DFT results

| Formula | Symmetry | System | Functional | Remark | ΔEf [eV] |
|---|---|---|---|---|---|
| GeSi₅ | I4̄m2, no. 119 | neutral germanium self-interstitial (Geᵢ), supercell size: 30 atoms, chemical potential limit: Ge-rich | GGA-PBE | - | 3.7 |
| Zr₃Cu₄Si₂ | P31m, no. 157 | neutral silicon self-interstitial (Siᵢ), 27-atom supercell, referenced to the pure elements | GGA-PBEsol | - | 2.2 |
| ScCd3 | P63/mmc | neutral Cd-on-Sc antisite, 24-atom cell, Cd-rich | PET-OMAD-S (machine-learned potential) | - | 0.3 |
| ZnIn₂GeO₆ | R3̄, no. 148 | neutral indium-on-zinc antisite defect (In_Zn), 40-atom supercell, referenced to the pure elements | GGA-PBE | - | 0.5 |
| SiGe15 | P3m1 | neutral Ge vacancy (site 12 of 15), 48-atom cell, Ge-rich | LAK | doubtful: it includes the strain energy of another functional's geometry | 2.7 |
| Pt₂AgZn | Pmmm, no. 47 | neutral platinum vacancy (V_Pt), +1% equibiaxial strain parallel to (100) ({100} of the underlying tetragonal lattice), 32-atom simulation cell, pure elements as reservoirs | GGA-PBEsol | - | 1.3 |
| orthorhombic ruthenium diboride | - | neutral ruthenium vacancy (V_Ru), supercell size: 24 atoms, chemical potential limit: B-rich | SevenNet-0 (machine-learned potential) | - | 1.8 |
| ZrTi₃Si₄ | Pm, no. 6 | neutral titanium vacancy (V_Ti) (site 3 of 3), 32-atom supercell, referenced to the pure elements | r²SCAN | - | 3.6 |